{"formula": "hexagonal Y4SnN2S", "sg": "P-6m2", "case": "Se replacing S, 1 in 4", "xc": "DFT-PBEsol", "substitution energy [eV]": 0.73}
{"formula": "trigonal Hf3ZrBi2P2", "sg": "P3m1", "case": "Sc replacing Zr, 1 in 4", "xc": "DFT-r2SCAN", "lattice constant a [Å]": 3.844, "lattice constant c [Å]": 13.42, "mean distance from the doped site to its 3 nearest neighbours [Å]": 2.611, "change in volume per atom [%]": 0.099}
{"formula": "orthorhombic Ta3VN3", "sg": "Fmm2", "xc": "DFT-PBEsol", "computed band gap [eV]": 0.00}
{"formula": "tetragonal CaLa6Te8", "sg": "I4/mmm", "case": "neutral vacancy on the La sublattice, 30-atom cell", "xc": "DFT (LDA)", "remark": "doubtful", "density of states within about 0.4 eV of the Fermi level [states/eV per atom]": 0.281}
{"formula": "Y3PtIn5", "sg": "P-62m", "case": "(10-10) surface, 6.4 Å film", "xc": "DFT-PBEsol", "surface energy [J/m²]": 1.15}
{"formula": "monoclinic Ca2RhF8", "sg": "C2/m", "xc": "DFT-PBEsol", "density of states within about 0.4 eV of the Fermi level [states/eV per atom]": 0.356, "spin polarisation near the Fermi level [%]": -68.48, "shear modulus (Hill average) [GPa]": 25.59, "Young's modulus (Hill average) [GPa]": 68.24, "largest spin moment on one atom [μB]": 0.555, "Poisson's ratio (Hill average)": 0.333}
{"formula": "rhombohedral Mg3Y2Cu", "sg": "R-3m", "case": "neutral vacancy on the Y sublattice, 24-atom cell, from the pure elements", "xc": "DFT (LDA)", "remark": "doubtful: it includes the strain energy of another functional's geometry", "formation energy [eV]": 1.74}
{"formula": "rhombohedral W6Ag (10-10)", "sg": "R-3", "case": "3.4 Å film", "xc": "DFT-PBEsol", "computed band gap [eV]": 0.00}
{"formula": "Hf2Zr2SnS10", "sg": "C2/m", "case": "sheet, 1 layer", "xc": "DFT-r2SCAN", "electron affinity [eV]": 5.48}
{"formula": "N2S3Cl2", "case": "Br replacing S (site 3 of 3) in a sheet, 1 in 15", "xc": "SCAN+rVV10", "net spin moment of the cell [μB]": 1, "largest spin moment on one atom [μB]": 0.305}
{"formula": "tetragonal MgZr4Zn", "sg": "P4/mmm", "xc": "DFT-r2SCAN", "remark": "doubtful: it relaxed to a cell whose proportions differ from the given one's by over 8%", "density of states within about 0.4 eV of the Fermi level [states/eV per atom]": 0.842}
{"formula": "PbSbO2I", "case": "film, in (110) orientation,, about 11 Å thick (on the ordered crystal's own axes), with Cl for the outermost I", "xc": "DFT (LDA)", "electron affinity [eV]": 3.61}
{"formula": "monoclinic LaPdCuSn2 (010)", "sg": "P2_1/m", "case": "11.1 Å film", "xc": "r2SCAN+SOC", "density of states within about 0.2 eV of the Fermi level [states/eV per atom]": 0.516}
{"formula": "tetragonal Ag2Zn2Sn", "sg": "P4/mbm", "case": "Au replacing Zn, 1 in 12", "xc": "DFT-PBEsol", "remark": "doubtful", "substitution energy [eV]": -0.49}
{"formula": "trigonal Co5Pd3", "sg": "P3m1", "xc": "DFT-PBEsol", "magnetic moment [μB per atom]": 1.21}
{"formula": "monoclinic Pd5Te (110)", "sg": "C2/m", "case": "9.2 Å film", "xc": "r2SCAN+rVV10", "work function [eV]": 4.94}
{"formula": "orthorhombic Cu2GeS2Se", "sg": "Imm2", "xc": "DFT-r2SCAN", "volume [Å³ per atom]": 19.3}
{"formula": "triclinic Mn2CuAs2O8", "sg": "P-1", "case": "neutral vacancy on the O sublattice (site 2 of 4), 26-atom cell, from the pure elements", "xc": "vdW-DF2", "remark": "doubtful: it includes the strain energy of another functional's geometry", "formation energy [eV]": 1.73}
{"formula": "orthorhombic CsBF4", "sg": "Pnma", "case": "Rb replacing Cs, 1 in 4", "xc": "DFT-HSE06", "remark": "doubtful: it includes the strain energy of another functional's geometry", "substitution energy [eV]": 0.11}
{"formula": "hexagonal Zr3Ti2Ir3", "sg": "P6_3/mcm", "xc": "MACE-MPA-0 (machine-learned potential)", "elastic constant C44 [GPa]": 48.62, "Poisson's ratio (Hill average)": 0.346}
{"formula": "trigonal CoS2O6F2", "sg": "P-3", "case": "ultrathin sheet, 2 layers", "xc": "r2SCAN+rVV10", "electron affinity [eV]": 4.63}
{"formula": "chalcopyrite CuAlSe2", "case": "Hg replacing Al, 1 in 8", "xc": "DFT (LDA)", "remark": "doubtful: it includes the strain energy of another functional's geometry", "substitution energy [eV]": 2.05}
{"formula": "tetragonal CaCo4As2", "sg": "P4_2/mnm", "xc": "DFT-PBEsol", "transverse speed of sound in a polycrystal [km/s]": 3.388, "elastic Debye temperature [K]": 474.4}
{"formula": "tetragonal RuAl3", "sg": "P4_2/mnm", "xc": "DFT-HSE06", "onset of strong absorption (10 per μm) [eV]": 1.517, "reflectance at 589 nm [%]": 42.10, "refractive index at 193 nm": 1.809, "extinction coefficient at 193 nm": 2.643}